Calculated properties

L12 Pt3Ga (Pm-3m), +6.75% shear strain between [110] and [001] / mBEEF / D(E) averaged from about 0.2 eV below to about 0.2 eV above E_F: 0.546 states/eV per atom / average v_F: 3.769 10⁵ m/s / E(ε) − E(0): 25.70 meV/atom / shear stress τ: 8.327 GPa
NbV4Ni (F-43m) / r2SCAN+rVV10 / D(E) averaged from about 0.2 eV below to about 0.2 eV above E_F: 1.347 states/eV per atom